Relaxed structures from a DFT study of S on Sb's site at the Ga core of the 30° Shockley partial in GaSb (F-43m)

They can include metastable forms and reference structures, such as a clean host or a free molecule. Learned potentials proposed many of the starting structures, and made any amorphous part.

The defect in the perfect supercell (Ga288SSb287, charge -1), relaxed in r2SCAN:
576
Lattice="22.5373 -21.2484 0 22.5373 21.2484 0 0 0 17.3492" pbc="T T T"
Sb 22.538 -18.594 -0.002
Ga 25.042 -17.708 -0.001
Ga 27.547 -14.168 -0.001
Sb 12.521 -11.509 -0.001
Ga 15.025 -10.623 -0.001
Ga 22.537 -10.624 -0.002
Ga 30.046 -10.632 0.002
Sb 15.026 -7.967 -0.001
Ga 10.014 -7.083 0
Ga 17.53 -7.081 0
Sb 10.014 -4.427 0
Sb 17.529 -4.425 0
Sb 40.062 -4.429 0.001
Ga 5.005 -3.542 0.001
Ga 12.518 -3.541 0
Ga 20.033 -3.541 -0.001
Ga 35.066 -3.534 0.003
Sb 5.006 -0.886 -0.001
Sb 12.518 -0.885 0
Sb 20.032 -0.885 -0.001
Sb 35.06 -0.882 -0.001
Sb 42.569 -0.887 -0.001
Ga -0.001 -0.001 0
Ga 7.509 0.001 0
Ga 15.02 0.004 0.001
Ga 22.536 0 0
Ga 37.565 0 -0.001
Sb 7.511 2.658 -0.002
Sb 15.02 2.661 0
Sb 22.537 2.655 0
Ga 10.014 3.543 0.001
Ga 17.526 3.542 0.001
Ga 25.041 3.54 0
Ga 32.553 3.541 -0.001
Ga 40.067 3.541 -0.001
Sb 10.016 6.202 0
Sb 17.528 6.197 0.001
Sb 25.041 6.196 0.001
Sb 32.554 6.197 -0.001
Ga 20.031 7.082 0.002
Ga 27.546 7.079 0
Ga 35.057 7.083 -0.001
Sb 20.032 9.738 0.002
Sb 27.545 9.735 0.001
Ga 15.032 10.619 0.008
Ga 22.535 10.624 0.002
Ga 30.048 10.623 0
Sb 22.529 13.28 0.001
Sb 30.048 13.278 0
Ga 25.035 14.165 0.001
Sb 25.039 16.82 0
Ga 20.031 17.707 0.001
Sb 33.821 -7.979 2.129
Ga 21.286 -17.706 2.167
Sb 21.286 -15.05 2.166
Sb 28.796 -15.054 2.168
Ga 16.277 -14.164 2.167
Ga 23.79 -14.165 2.166
Sb 16.278 -11.509 2.166
Sb 23.791 -11.509 2.165
Sb 31.303 -11.513 2.168
Ga 11.267 -10.624 2.168
Ga 18.782 -10.622 2.168
Ga 26.295 -10.625 2.167
Sb 11.267 -7.969 2.168
Sb 18.785 -7.966 2.168
Sb 26.319 -7.971 2.151
Ga 13.771 -7.082 2.169
Ga 21.29 -7.082 2.168
Ga 28.834 -7.082 2.151
Ga 36.316 -7.081 2.177
Sb 6.258 -4.428 2.168
Sb 13.771 -4.426 2.168
Sb 21.286 -4.426 2.167
Sb 28.803 -4.431 2.158
Sb 36.314 -4.427 2.169
Ga 31.314 -3.576 2.151
Ga 8.762 -3.541 2.169
Ga 16.274 -3.538 2.168
Ga 23.79 -3.541 2.168
Ga 38.816 -3.538 2.172
Sb 1.251 -0.887 2.168
Sb 8.763 -0.885 2.168
Sb 16.273 -0.882 2.168
Sb 23.79 -0.886 2.167
Sb 31.312 -0.908 2.152
Sb 38.816 -0.884 2.168
Ga 3.755 -0.001 2.17
Ga 11.266 0.002 2.17
Ga 18.778 0.001 2.169
Ga 26.293 -0.001 2.168
Ga 33.807 0 2.168
Ga 41.32 0.002 2.169
Sb 3.756 2.654 2.167
Sb 11.267 2.659 2.168
Sb 18.779 2.656 2.168
Sb 26.294 2.655 2.168
Sb 33.807 2.655 2.165
Sb 41.319 2.657 2.167
Ga 6.259 3.539 2.17
Ga 21.283 3.541 2.17
Ga 28.799 3.537 2.169
Ga 36.31 3.541 2.167
Ga 13.766 3.555 2.167
Sb 13.767 6.216 2.161
Sb 21.284 6.197 2.17
Sb 28.798 6.193 2.169
Sb 36.311 6.197 2.166
Ga 8.761 7.08 2.171
Ga 16.276 7.081 2.172
Ga 23.787 7.082 2.17
Ga 31.3 7.082 2.169
Sb 16.28 9.736 2.175
Sb 23.788 9.737 2.169
Sb 31.301 9.738 2.168
Ga 11.269 10.617 2.175
Ga 18.781 10.624 2.172
Ga 26.291 10.623 2.17
Sb 18.762 13.278 2.162
Sb 26.289 13.279 2.168
Ga 21.271 14.165 2.168
Ga 28.794 14.165 2.169
Sb 21.282 16.82 2.169
Ga 23.787 17.706 2.17
Sb 22.537 -18.592 4.336
Ga 25.041 -17.708 4.337
Sb 25.041 -15.052 4.335
Sb 17.53 -15.05 4.335
Ga 20.034 -14.164 4.335
Ga 27.544 -14.168 4.337
Sb 12.52 -11.51 4.336
Sb 20.036 -11.508 4.335
Sb 27.545 -11.512 4.335
Ga 15.024 -10.623 4.336
Ga 22.54 -10.623 4.335
Ga 30.048 -10.628 4.337
Sb 15.025 -7.967 4.336
Sb 22.553 -7.967 4.331
Sb 30.057 -7.973 4.332
Ga 10.013 -7.082 4.338
Ga 17.529 -7.079 4.337
Ga 25.061 -7.084 4.327
Ga 32.555 -7.083 4.319
Sb 10.015 -4.427 4.337
Sb 17.527 -4.424 4.337
Sb 25.047 -4.429 4.333
Sb 32.561 -4.431 4.332
Sb 40.067 -4.427 4.339
Ga 5.006 -3.543 4.338
Ga 12.518 -3.54 4.338
Ga 20.032 -3.54 4.337
Ga 27.55 -3.545 4.333
Ga 35.062 -3.538 4.338
Sb 5.008 -0.887 4.337
Sb 12.519 -0.884 4.337
Sb 20.032 -0.885 4.336
Sb 27.55 -0.89 4.333
Sb 35.06 -0.884 4.336
Sb 42.571 -0.885 4.337
Ga 0 0.001 4.337
Ga 7.511 -0.001 4.338
Ga 15.021 0.006 4.338
Ga 22.535 0.001 4.337
Ga 30.057 -0.018 4.327
Ga 37.564 0.003 4.337
Sb 30.054 2.641 4.332
Sb 7.511 2.654 4.337
Sb 15.022 2.663 4.334
Sb 22.536 2.656 4.337
Sb 37.564 2.657 4.335
Ga 10.014 3.54 4.339
Ga 17.527 3.542 4.339
Ga 25.04 3.541 4.338
Ga 32.553 3.539 4.335
Ga 40.068 3.543 4.336
Sb 10.016 6.196 4.338
Sb 17.529 6.197 4.339
Sb 25.04 6.196 4.338
Sb 32.554 6.195 4.336
Ga 12.518 7.083 4.34
Ga 20.032 7.083 4.34
Ga 27.544 7.081 4.338
Ga 35.057 7.083 4.335
Sb 12.521 9.739 4.342
Sb 20.033 9.739 4.34
Sb 27.545 9.737 4.337
Ga 15.024 10.624 4.342
Ga 22.537 10.624 4.34
Ga 30.048 10.624 4.338
Sb 15.024 13.279 4.343
Sb 22.53 13.279 4.336
Sb 30.046 13.28 4.338
Ga 17.527 14.167 4.34
Ga 25.035 14.164 4.339
Sb 25.04 16.819 4.338
Ga 20.034 17.709 4.339
Ga 21.285 -17.706 6.505
Sb 21.285 -15.05 6.504
Sb 28.796 -15.053 6.505
Ga 16.276 -14.164 6.504
Ga 23.789 -14.165 6.505
Sb 16.277 -11.508 6.503
Sb 23.79 -11.51 6.504
Sb 31.3 -11.511 6.505
Ga 11.268 -10.623 6.506
Ga 18.781 -10.622 6.503
Ga 26.293 -10.624 6.505
Ga 33.801 -10.622 6.509
Sb 11.268 -7.967 6.504
Sb 18.787 -7.966 6.502
Sb 26.301 -7.969 6.504
Sb 33.806 -7.968 6.511
Ga 13.772 -7.081 6.506
Ga 21.294 -7.082 6.502
Ga 28.803 -7.082 6.504
Ga 36.307 -7.08 6.51
Sb 6.259 -4.429 6.507
Sb 13.772 -4.425 6.505
Sb 21.288 -4.427 6.502
Sb 28.801 -4.428 6.504
Sb 36.312 -4.425 6.505
Ga 8.762 -3.542 6.507
Ga 16.275 -3.536 6.507
Ga 23.792 -3.542 6.504
Ga 31.303 -3.546 6.505
Ga 38.815 -3.538 6.507
Sb 1.251 -0.886 6.505
Sb 8.763 -0.887 6.506
Sb 16.274 -0.878 6.507
Sb 23.791 -0.887 6.502
Sb 31.305 -0.892 6.505
Sb 38.816 -0.884 6.505
Ga 3.755 -0.001 6.506
Ga 11.266 0 6.507
Ga 18.779 0.002 6.507
Ga 26.295 -0.003 6.504
Ga 33.806 0.001 6.505
Ga 41.319 0.002 6.506
Sb 3.755 2.655 6.505
Sb 11.267 2.656 6.507
Sb 18.78 2.657 6.507
Sb 26.295 2.652 6.503
Sb 33.807 2.656 6.503
Sb 41.319 2.657 6.504
Ga 6.258 3.54 6.506
Ga 13.77 3.544 6.507
Ga 21.283 3.542 6.508
Ga 28.801 3.532 6.504
Ga 36.31 3.543 6.504
Sb 13.77 6.199 6.508
Sb 21.284 6.198 6.508
Sb 28.8 6.19 6.503
Sb 36.31 6.199 6.503
Ga 8.762 7.081 6.507
Ga 16.274 7.082 6.508
Ga 23.788 7.083 6.509
Ga 31.301 7.082 6.505
Sb 16.276 9.738 6.508
Sb 23.788 9.739 6.508
Sb 31.302 9.738 6.504
Ga 18.78 10.625 6.509
Ga 26.293 10.622 6.508
Sb 18.778 13.281 6.509
Sb 26.287 13.277 6.508
Ga 21.282 14.166 6.508
Ga 28.792 14.164 6.509
Sb 21.284 16.821 6.507
Ga 23.788 17.707 6.507
Sb 22.537 -18.593 8.674
Ga 25.04 -17.708 8.674
Sb 25.04 -15.052 8.673
Sb 17.529 -15.05 8.672
Ga 20.032 -14.164 8.673
Ga 27.543 -14.168 8.674
Sb 12.522 -11.509 8.672
Sb 20.033 -11.508 8.671
Sb 27.544 -11.512 8.673
Ga 15.026 -10.622 8.673
Ga 22.536 -10.623 8.672
Ga 30.046 -10.626 8.673
Sb 15.028 -7.967 8.672
Sb 22.546 -7.969 8.672
Sb 30.053 -7.971 8.677
Ga 10.015 -7.083 8.675
Ga 17.533 -7.081 8.672
Ga 25.053 -7.083 8.679
Ga 32.548 -7.079 8.698
Sb 10.016 -4.427 8.675
Sb 17.531 -4.425 8.672
Sb 25.045 -4.428 8.672
Sb 32.557 -4.429 8.677
Sb 40.066 -4.425 8.675
Ga 5.005 -3.543 8.676
Ga 12.52 -3.54 8.675
Ga 20.035 -3.541 8.672
Ga 27.547 -3.542 8.674
Ga 35.059 -3.537 8.674
Sb 5.006 -0.887 8.675
Sb 12.519 -0.884 8.676
Sb 20.034 -0.885 8.672
Sb 27.548 -0.888 8.673
Sb 35.06 -0.883 8.673
Sb 42.57 -0.885 8.674
Ga -0.001 0 8.675
Ga 7.51 -0.001 8.675
Ga 15.021 0.009 8.678
Ga 22.538 0 8.673
Ga 30.054 -0.012 8.681
Ga 37.562 0.003 8.673
Sb 30.055 2.647 8.674
Sb 7.51 2.655 8.675
Sb 15.019 2.667 8.68
Sb 22.539 2.655 8.673
Sb 37.562 2.658 8.672
Ga 10.013 3.541 8.676
Ga 17.526 3.543 8.676
Ga 25.042 3.54 8.673
Ga 32.554 3.542 8.673
Ga 40.066 3.544 8.674
Sb 10.015 6.196 8.674
Sb 17.525 6.199 8.677
Sb 25.043 6.195 8.674
Sb 32.555 6.197 8.672
Ga 12.517 7.084 8.679
Ga 20.029 7.084 8.677
Ga 27.548 7.078 8.673
Ga 35.058 7.084 8.674
Sb 12.52 9.74 8.674
Sb 20.029 9.74 8.678
Sb 27.547 9.734 8.674
Ga 15.023 10.625 8.677
Ga 22.534 10.625 8.677
Ga 30.049 10.622 8.675
Sb 15.023 13.28 8.676
Sb 22.523 13.281 8.682
Sb 30.049 13.278 8.675
Ga 17.526 14.168 8.679
Ga 25.031 14.164 8.678
Sb 25.038 16.82 8.676
Ga 20.032 17.709 8.676
Ga 21.283 -17.706 10.843
Sb 21.284 -15.051 10.84
Sb 28.795 -15.053 10.841
Ga 16.278 -14.164 10.842
Ga 23.787 -14.166 10.842
Sb 16.279 -11.508 10.841
Sb 23.788 -11.511 10.84
Sb 31.299 -11.512 10.841
Ga 11.269 -10.624 10.842
Ga 18.782 -10.622 10.842
Ga 26.29 -10.625 10.841
Sb 11.269 -7.969 10.842
Sb 18.785 -7.967 10.841
Sb 26.312 -7.971 10.848
Ga 13.773 -7.082 10.842
Ga 21.289 -7.082 10.84
Ga 36.307 -7.079 10.84
Sb 6.259 -4.428 10.843
Sb 13.773 -4.426 10.842
Sb 21.287 -4.427 10.841
Sb 28.801 -4.43 10.844
Sb 36.31 -4.425 10.841
Ga 8.762 -3.54 10.844
Ga 16.276 -3.539 10.842
Ga 23.79 -3.541 10.841
Ga 38.813 -3.538 10.843
Sb 1.249 -0.888 10.844
Sb 8.763 -0.884 10.844
Sb 16.275 -0.883 10.842
Sb 23.79 -0.886 10.841
Sb 31.311 -0.904 10.85
Sb 38.813 -0.884 10.841
Ga 3.753 -0.002 10.845
Ga 11.266 0.003 10.845
Ga 18.779 0 10.842
Ga 26.293 0 10.841
Ga 33.806 0.001 10.842
Ga 41.317 0.001 10.844
Sb 3.754 2.654 10.843
Sb 11.266 2.66 10.845
Sb 18.779 2.656 10.842
Sb 26.295 2.655 10.841
Sb 33.807 2.656 10.84
Sb 41.317 2.656 10.841
Ga 6.257 3.539 10.844
Ga 21.284 3.541 10.842
Ga 28.8 3.537 10.841
Ga 36.31 3.543 10.843
Sb 21.284 6.197 10.843
Sb 28.8 6.192 10.842
Sb 36.312 6.198 10.841
Ga 8.76 7.081 10.842
Ga 16.273 7.084 10.848
Ga 23.788 7.081 10.843
Ga 31.302 7.081 10.843
Sb 16.275 9.739 10.845
Sb 23.788 9.737 10.843
Sb 31.303 9.737 10.842
Ga 11.264 10.621 10.84
Ga 18.778 10.626 10.849
Ga 26.292 10.622 10.843
Sb 26.289 13.278 10.843
Ga 28.794 14.165 10.844
Sb 21.279 16.82 10.846
Ga 23.785 17.705 10.846
Sb 33.813 -7.977 10.88
Ga 28.823 -7.081 10.857
Ga 31.308 -3.569 10.857
Ga 13.765 3.559 10.853
Sb 13.761 6.223 10.862
Sb 18.752 13.281 10.862
Ga 21.264 14.165 10.855
Sb 22.534 -18.595 13.011
Ga 25.038 -17.709 13.012
Sb 17.53 -15.05 13.01
Sb 25.039 -15.053 13.01
Ga 20.034 -14.165 13.011
Ga 27.543 -14.169 13.011
Sb 12.521 -11.51 13.01
Sb 20.035 -11.509 13.01
Sb 27.539 -11.514 13.009
Ga 15.025 -10.624 13.01
Ga 22.538 -10.624 13.01
Ga 30.039 -10.63 13.005
Sb 15.026 -7.968 13.01
Sb 22.541 -7.969 13.008
Sb 30.083 -7.98 13.038
Ga 10.015 -7.083 13.011
Ga 17.529 -7.081 13.01
Ga 25.044 -7.083 13.008
Sb 32.576 -4.454 13.04
Sb 10.015 -4.427 13.011
Sb 17.528 -4.425 13.01
Sb 25.042 -4.428 13.009
Sb 40.056 -4.427 13.014
Ga 5.006 -3.541 13.013
Ga 12.519 -3.541 13.012
Ga 20.032 -3.541 13.01
Ga 27.543 -3.54 13.009
Ga 35.061 -3.532 13.007
Sb 5.007 -0.885 13.012
Sb 12.519 -0.885 13.012
Sb 20.032 -0.885 13.01
Sb 27.546 -0.886 13.009
Sb 35.06 -0.881 13.01
Sb 42.565 -0.888 13.013
Ga 7.51 0.002 13.013
Ga 15.022 0.003 13.013
Ga 22.536 0 13.01
Ga 30.05 -0.004 13.008
Ga 37.564 0.003 13.012
Sb 7.511 2.659 13.013
Sb 15.023 2.661 13.014
Sb 22.536 2.656 13.01
Sb 30.052 2.651 13.009
Sb 37.564 2.657 13.01
Ga 10.014 3.545 13.015
Ga 17.528 3.542 13.013
Ga 25.04 3.54 13.01
Ga 32.554 3.54 13.01
Ga 40.067 3.543 13.012
Sb 10.013 6.204 13.013
Sb 17.529 6.197 13.013
Sb 25.041 6.196 13.011
Sb 32.555 6.195 13.01
Ga 12.503 7.115 13.039
Ga 20.033 7.082 13.014
Ga 27.545 7.08 13.01
Ga 35.059 7.082 13.01
Sb 20.033 9.738 13.014
Sb 27.545 9.736 13.011
Sb 12.509 9.79 13.029
Ga 15.026 10.621 13.015
Ga 22.537 10.623 13.014
Ga 30.049 10.623 13.011
Sb 14.971 13.272 13.028
Sb 22.532 13.279 13.015
Sb 30.048 13.279 13.011
Ga 17.491 14.171 13.04
Ga 25.037 14.164 13.014
Sb 25.04 16.82 13.013
Ga 20.027 17.705 13.016
Ga 22.532 21.247 13.013
Ga 32.608 -7.12 13.113
Ga 21.282 -17.71 15.181
Sb 21.285 -15.053 15.178
Sb 28.809 -15.033 15.178
Ga 16.277 -14.165 15.179
Ga 23.789 -14.167 15.18
Sb 16.277 -11.51 15.179
Sb 23.789 -11.511 15.178
Sb 31.313 -11.466 15.175
Ga 11.268 -10.624 15.18
Ga 18.781 -10.623 15.179
Ga 26.292 -10.626 15.179
Ga 33.799 -10.497 15.191
Sb 11.268 -7.968 15.18
Sb 18.782 -7.968 15.178
Sb 26.293 -7.97 15.177
S 33.804 -7.968 15.194
Ga 13.773 -7.082 15.18
Ga 21.287 -7.082 15.178
Ga 28.791 -7.081 15.174
Ga 36.189 -7.122 15.192
Sb 36.272 -4.456 15.178
Sb 6.258 -4.428 15.181
Sb 13.772 -4.426 15.18
Sb 21.285 -4.427 15.178
Sb 28.798 -4.427 15.176
Ga 38.795 -3.568 15.185
Ga 8.762 -3.542 15.181
Ga 16.276 -3.539 15.181
Ga 23.788 -3.541 15.178
Ga 31.298 -3.537 15.177
Sb 1.251 -0.885 15.179
Sb 8.762 -0.886 15.181
Sb 16.275 -0.883 15.181
Sb 23.788 -0.886 15.178
Sb 31.304 -0.886 15.177
Sb 38.802 -0.903 15.178
Ga 3.755 0.004 15.181
Ga 11.266 0 15.181
Ga 18.78 0 15.181
Ga 26.292 0 15.178
Ga 33.807 0.001 15.18
Ga 41.308 -0.009 15.183
Sb 41.315 2.65 15.178
Sb 3.759 2.661 15.178
Sb 11.266 2.657 15.182
Sb 18.78 2.656 15.181
Sb 26.293 2.655 15.179
Sb 33.807 2.656 15.179
Ga 13.767 3.546 15.182
Ga 21.284 3.541 15.181
Ga 28.798 3.538 15.178
Ga 36.311 3.541 15.18
Ga 6.263 3.554 15.182
Sb 13.769 6.206 15.184
Sb 21.285 6.196 15.182
Sb 28.798 6.195 15.178
Sb 36.311 6.197 15.178
Ga 8.783 7.108 15.184
Ga 16.275 7.082 15.183
Ga 23.789 7.082 15.182
Ga 31.301 7.082 15.179
Sb 16.276 9.737 15.183
Sb 23.788 9.737 15.182
Sb 31.301 9.738 15.179
Ga 18.78 10.623 15.184
Ga 26.293 10.621 15.181
Sb 18.77 13.278 15.185
Sb 26.29 13.277 15.182
Ga 21.277 14.166 15.183
Ga 28.794 14.165 15.182
Sb 21.282 16.821 15.181
Ga 23.787 17.708 15.182
Sb 17.529 -15.052 17.347
Sb 25.044 -15.052 17.347
Ga 20.033 -14.165 17.347
Sb 20.033 -11.51 17.347
Sb 27.545 -11.513 17.347
Sb 22.54 -7.969 17.346
Sb 30.087 -7.98 17.309
Ga 25.043 -7.082 17.347
Ga 32.606 -7.119 17.269
Sb 32.579 -4.458 17.311
Sb 25.041 -4.427 17.346
Ga 27.543 -3.54 17.345
Sb 27.545 -0.886 17.346
Ga 30.049 -0.003 17.347
Sb 30.051 2.653 17.347
Sb 37.563 2.654 17.347
Ga 12.507 7.109 17.338
Sb 12.516 9.783 17.337
Sb 14.982 13.269 17.339
Ga 17.5 14.169 17.339
